r²SCAN gives the (110) PPtTa4 surface in P4/mcc, tetragonal a specific surface energy of 2.51 J/m2.
r²SCAN predicts that the (100) ordered Hg0.5Zn0.5S surface in I-42d, tetragonal has a specific surface energy of 0.47 J/m2.
r²SCAN predicts that the (001) AgGeInTe4 surface in I-4, tetragonal has a specific surface energy of 0.30 J/m2.
r2SCAN+rVV10 predicts that the (21-1) facet of (C2H6)(CH4)(HCl)2(PBrF2) in P1, triclinic has a specific surface energy of 0.07 J/m2.
r²SCAN gives the (10-14) surface of Zr2BS in R-3m a specific surface energy of 1.31 J/m2.
r²SCAN gives the (101) ordered CuMgHg1.5Cd0.5GaTe5 surface in C2, monoclinic a specific surface energy of 0.27 J/m2.
r²SCAN predicts that the (114) surface of Y2MgAg6 in I4/mmm has a specific surface energy of 1.07 J/m2.
r2SCAN+rVV10 predicts that the (01-12) B3Re2 surface in R-3m, rhombohedral has a specific surface energy of 3.63 J/m2.
r2SCAN+rVV10 gives the (101) surface of HfTi3O8 in P-4m2 a specific surface energy of 0.98 J/m2.
r2SCAN+rVV10 gives the (100) IrPS surface in P213, cubic a specific surface energy of 1.96 J/m2.
r²SCAN gives the (0001) InS2Sc surface in R-3m, rhombohedral (remark: may be polar) a specific surface energy of 0.54 J/m2.
r²SCAN predicts that the (11-23) benitoite-type BaO9Si4 surface (remark: perhaps lowered by a distortion) has a specific surface energy of 1.43 J/m2.
r2SCAN+rVV10 gives the (01-12) F12S2Si surface in R-3m, rhombohedral (remark: perhaps lowered by a distortion) a specific surface energy of 0.14 J/m2.
r²SCAN gives the (20-25) B4CP4Si surface in R3m, rhombohedral (remark: may be polar) a specific surface energy of 2.28 J/m2.
r²SCAN gives the (100) BiLa6Mg23 surface in Fm-3m, cubic (alternative slab cut) a specific surface energy of 0.91 J/m2.
r²SCAN gives the (210) BeGeN2 surface in Pna21, orthorhombic (remark: may be polar) a specific surface energy of 2.32 J/m2.